Calculated properties

Compound, System, Theory, Remark, ΔE_bulk of the parent phase relative to the m-phase (P21/c) [meV per cation]
vacuum-separated HfO2 (010) slab containing 2 cation planes and constructed from the non-centrosymmetric orthorhombic structure (space group Pca2_1), "bare slab, in-plane cell relaxed, areas taken before relaxation, polar axis [001]", LDA on r²SCAN+rVV10 geometries, not checked against measurements, 48.6
vacuum-separated Hf0.5Zr0.5O2 (101) slab containing 8 cation planes and constructed from the nonpolar orthorhombic structure (space group Pbcn), "pristine surface, alternating planes of hafnium and zirconium, indexed using lattice parameters 4.9, 5.7 and 5.2 Å", PBEsol on r²SCAN+rVV10 geometries, not checked against measurements, 146.2
vacuum-separated ZrO2 (001) slab containing 6 cation planes and constructed from the non-centrosymmetric orthorhombic structure (space group Pca2_1), "polar axis c, with 2 × (OH⁻ added on the positive face and H⁺ added on the negative face) per 27 Å² cell, faces named by its polarization as cut", HSE06 on r²SCAN+rVV10 geometries, not checked against measurements, 62.7